Computed values

Q: What does PW6B95-D3(BJ)//ωB97X-D3(BJ) give for the gas-phase ligand exchange SiH2I2 + Zn(C2H5)2 → SiH2ICH2CH3 + Zn(C2H5)I (remark: not checked against measurements)?
A: The enthalpy of activation at 298 K (singlet pathway, from separated reactants) is 45.9 kJ mol⁻¹.

Task: estimate the rev-vdW-DF2 result for the band of the bend of SiH bonded to C and two Si (mixed with the skeletal bend at C bonded to four Si; C-Si stretch of SiH bonded to C and two Cl; the higher in wavenumber of 2 such; one mode per cell) at the reacting site after the step SiH2Cl2(g) → SiHCl2* + H* (at the two atoms of one dimer (bare Si and bare C)) on clean Si(001)-2×1 (2.4 nm² cell) (remark: the product may have lower forms).
Answer: harmonic vibrational wavenumber ν̃ 714 cm^-1

Task: estimate the PW6B95-D3(BJ)//ωB97X-D3(BJ) result for the initial complex of Si(OCH3)4 with Al(CH3)3 on the gas-phase ligand-exchange pathway to Si(CH3)(OCH3)3 + Al(CH3O)(CH3)2 (multiplicity = 1) (remark: not checked against measurements).
Answer: H − H(separated reactants) at 298 K -79.2 kJ mol⁻¹

Task: estimate the LAK on r2SCAN geometries result for an O atom (bonded to 3 In and 1 Zn; 2.00 Å from the defect) at an O vacancy (charge +2; the missing O was bonded to 3 In and 1 Zn; nearest metals In at 2.1 Å, In at 2.2 Å, Zn at 2.3 Å, In at 2.7 Å and Zn at 3.2 Å) in amorphous InZnO_x (In/Zn = 2/1) (remark: such values missed their lab check; a learned potential made the glass; includes a lasting rearrangement of the glass).
Answer: NQCC C_Q for ¹⁷O -1.59 MHz

Q: What does RPBE//r2SCAN+rVV10 give for the reaction Hf* + 4 F* + 3 Al(CH3)3(g) → Hf vacancy + HfF(CH3)3(g) + 3 AlF(CH3)2(g) at a top Hf atom (originally bonded to 6 F) on amorphous HfF4 (1.39 nm² cell) (remark: r2SCAN+rVV10 missed its lab check on which materials etch; one site of one small amorphous model)?
A: The ΔE_overall per atom removed is 1.54 eV.

Q: What does LAK on r2SCAN geometries give for an H atom (neighbours In at 1.82 Å (which has 5 O), In at 1.86 Å (4 O); nearest O at 2.49 and 2.58 Å) at interstitial H (charge -1; as H on metal; nearest metals In at 1.8 Å, In at 1.9 Å, Ga at 3.1 Å, In at 3.2 Å and In at 3.4 Å) in amorphous InGaO_x (In/Ga = 3/1) (remark: such values missed their lab check, which had only other elements; a learned potential made the glass; usually not the lowest form at this charge; includes a lasting rearrangement of the glass)?
A: The ²H quadrupole coupling constant C_Q is 0.083 MHz and the asymmetry parameter of the nuclear quadrupole interaction is 0.12.

Q: What does GGA-PBEsol give for B at the Σ5 (001) twist boundary in body-centred cubic Mo (solute concentration at the boundary of 1 atom/0.99 nm²) (remark: the same calculation in r2SCAN missed its lab check)?
A: The E_seg,min (from a bulk Mo interstitial site, negative if bound) is -3.36 eV.

Q: What does r2SCAN with a full core hole give for an O atom (neighbours Zn at 1.88 Å (which has 3 O), Zn at 1.89 Å (4 O), Zn at 2.08 Å (4 O), In at 2.17 Å (5 O)) in amorphous InGaZnO4 of low density (5.24 g/cm³) (defect-free, quenched sample 1, 1 eV broadening, energy scale calibrated to ZnO's measured peak) (remark: such values missed their lab check; a learned potential made the glass)?
A: The photon energy at which the O K-edge absorption cross section first reaches 0.25 Mb is 532.44 eV, the E_centroid (O K-edge XAS, 528–548 eV) is 538.57 eV, the X-ray absorption peak energy Ep (O K edge, 1st of 2 peaks) is 534.2 eV and the hν at the 2nd of 2 O K-edge absorption maxima is 536.1 eV.

Task: estimate the B3LYP-D4/C-PCM with no outer waters result for the triply charged cation [Ir(NH3)3(H2O)3]³⁺ in water (octahedral coordination, spin singlet).
Answer: length of the O–H bond to the most positive H atom 0.974 Å, zero-point energy 520.7 kJ mol⁻¹ and iridium coordination number (CN) 6

Task: estimate the PBE0-D3(BJ) on r2SCAN+rVV10 geometries result for glassy SiO_x at x = 1.5 (Si44O66 structural model) (over 5 supercells of 110 atoms each) (remark: the glass is a bond-switching model).
Answer: calculated median Γ–Γ gap including band-tail levels 4.58 eV

Task: estimate the r2SCAN on r2SCAN+rVV10 geometries result for a surface O atom (bonded to 4 La; 1.0 Å below the adsorbate-free surface's top heavy atom) beside the adsorbed product of the step Hf(NMe2)4 → Hf(NMe2)3* + NMe2* on bare hexagonal La2O3(0001) (coverage 0.83 per nm²) (remark: the product may have lower forms).
Answer: net Bader charge of the oxygen atom in the ground state -1.35 e

Task: estimate the LAK result for IrPdB (Fdd2) (r2SCAN structure, axes c < a < b).
Answer: ballistic conductance per unit area across the (111) plane 0.456 ×10¹⁵ S/m²

Q: What does ωB97M(2)//PBE0-D3(BJ) give for the gas-phase reaction CH3CHCCCH2 → CH2CHCCCH2 + H?
A: The reaction enthalpy at 298 K is 324.6 kJ mol⁻¹.

Task: estimate the RPBE result for the Σ35 (513)[11-2] symmetric tilt grain boundary in rock-salt TiC (remark: not checked against measurements).
Answer: W_sep 3.31 J/m2

Task: estimate the r²SCAN result for a Zn atom (bonded to 4 O at 1.91 to 2.31 Å) in amorphous In-Ga-Zn oxide (In:Ga:Zn = 3:1:1) (defect-free, quenched sample 3) (remark: such values missed their lab check; a learned potential made the glass).
Answer: electric quadrupole interaction constant C_Q(⁶⁷Zn) 39.8 MHz and asymmetry parameter of the nuclear quadrupole interaction 0.15

Q: What does r²SCAN give for H_i near the interfaces of the HfO2/SiO2/Si(001) stack (1.6 Å into the amorphous SiO2 from interface 1, the upper (001) face of Si against SiO2, bonded to 1 Si at charge +1, bonded to 1 Si at charge -1, Fermi level at the VBM of Si, against H2 molecules) (remark: one site in one model; probably a metastable form; not checked against measurements)?
A: The defect formation energy in charge state 0 is 2.32 eV.

Task: estimate the scalar-relativistic r2SCAN result for an isolated pair of neutral Si and Hg atoms (lowest electronic state found, relative to the separate atoms) (remark: not checked against measurements).
Answer: interatomic potential energy U(r) at r = 1.2 Å 54.28 eV, interatomic potential energy U(r) at r = 1.3 Å 35.15 eV, interatomic potential energy U(r) at r = 1.4 Å 22.78 eV, interatomic potential energy U(r) at r = 1.5 Å 14.63 eV, interatomic potential energy U(r) at r = 1.6 Å 9.204 eV and interatomic potential energy U(r) at r = 1.8 Å 3.158 eV

Q: What does ωB97M-V//ωB97X-D3(BJ) give for gaseous ReH3 (name: rhenium trihydride) (remark: a ground state's spin is unsure)?
A: The spin multiplicity of the lowest electronic state is 5.

Q: What does r²SCAN give for the midpoint of the slip by 1/2[1-11] on (110) in a random bcc Mo0.917Nb0.083 alloy (without segregation) (remark: rough)?
A: The dilation normal to the fault plane is 0.18 Å.

Task: estimate the ωB97M-V//r2SCAN+rVV10 result for HF adsorbed on fluorinated anatase TiO2(101), with 5.2 terminal F and 5.2 bridging F per nm² (coverage 0.86 per nm², intact) (remark: not checked against measurements).
Answer: binding energy to the surface (negative if bound) -0.22 eV

Q: What does HSE06-D3//r2SCAN+rVV10 give for AlMe2(OiPr) adsorbed on Si0.5Ge0.5(100)-(2×1), with one Cl on each dimer atom (coverage 0.82 × 10¹⁴ cm⁻², molecular state) (remark: not checked against measurements; one random arrangement of the alloy; counts from the monomer, though the vapour can be largely dimers; at best metastable, as a reacted form is lower in r2SCAN+rVV10)?
A: The binding energy to the surface (negative if bound) is -0.55 eV.

Task: estimate the rev-vdW-DF2 result for Si3H8 adsorbed on Ru/Si-terminated CsCl-type RuSi(110) precovered with 1.2 dmbd per nm² (1.7 nm² cell, dmbd: 2,3-dimethylbutadiene) (remark: an adsorbate has partly split; it may split as it lands).
Answer: net Bader charge of the adsorbate 0.43 e, adsorbate-induced work function change 0.03 eV and top harmonic vibrational frequency of the adsorbed species 2101 cm^-1

Q: What does transition-state theory on ωB97M-V//PBE0-D3(BJ) give for the gas-phase reaction BMe2(NHiPr) → BHMe2 + HN=CMe2 (remark: not checked against measurements)?
A: The log10 k_uni (s⁻¹) in the high-pressure limit at 200 °C is -11.2, the log10 k_uni (s⁻¹) in the high-pressure limit at 300 °C is -6.9 and the log10 k_uni (s⁻¹) in the high-pressure limit at 400 °C is -3.9.

Task: estimate the harmonic transition-state theory on rev-vdW-DF2 result for CH3NH2(a) → CH3(a) + NH2(a) on the ruthenium (10-15) surface (remark: this method missed its lab check on barriers).
Answer: 200 °C forward rate constant, log10(k/s⁻¹) -3.8, 300 °C forward rate constant, log10(k/s⁻¹) -0.8, 400 °C forward rate constant, log10(k/s⁻¹) 1.2, common logarithm of the rate constant of the back reaction in s⁻¹ per site, at 300 °C and unit coverages -10.1 and base-10 logarithm of the reactive sticking coefficient at 300 °C -4.1